DFT results

Task: estimate the HSE06 ΔSCF on r²SCAN+rVV10 geometries result for a C atom (in C2H5Al; bonded to 2 H, C and Al) of the adsorbed product of the step O-H* + O-AlEt2* → (O)2AlEt* + C2H6 (earlier: AlEt3 monomer binds at O-H and loses Et as C2H6) on amorphous SiO$_{2}$ with a surface OH density of 4.1 nm⁻² (surface coverage 0.69 nm⁻²) (remark: its lab check passed, but had no case like this; one small patch, and a learned potential made the glass; the surface is metastable, as it has a lower form; the product may have lower forms).
Answer: C 1s binding energy (referenced to the vacuum level of the adsorbate-free surface, calibrated to one measured line) 290.15 eV

Task: estimate the RPBE ΔSCF on r²SCAN+rVV10 geometries result for a C atom (in C12H13Ru; bonded to 2 H and 2 C; one of 2 alike) of reacted (benzene)(1,3-cyclohexadiene)ruthenium (split into C12H13Ru (on Ru) and H (on Ru)) on clean Ru(0001) surface (surface coverage 0.99 nm⁻²) (remark: its lab check passed, but had no case like this; other products may be lower; the hole is probably overscreened in this small cell; a charge-transfer final state, so the main line may lie higher).
Answer: C 1s XPS peak position on a Fermi-referenced binding-energy scale calibrated with one measured line 285.04 eV